DFT results

When a H_i center in cubic gallium(III) phosphide (charge state +1) is calculated with hybrid DFT (HSE06) (remark: rough, as an atom is too loosely held to be harmonic), the spring constant for stretching between hydrogen and the closest phosphorus atom is 18.7 eV/Å², the spring constant for stretching between hydrogen and the closest gallium atom is 0.8 eV/Å², the H–Ga stretching force constant for the 2nd to 4th nearest Ga atoms is 0.1 eV/Å² and the H–P stretching force constant for the 2nd to 4th nearest P atoms is 0.5 eV/Å².